When ordered Ba1.5Sr0.5CaMg in Immm, orthorhombic is calculated with BEEF-vdW (remark: doubtful: it includes the strain energy of another functional's geometry), the ΔE_mix vs. Immm Ba3Sr3Mg2 and Immm Ba3Ca3Mg2 is -0.858 meV/atom.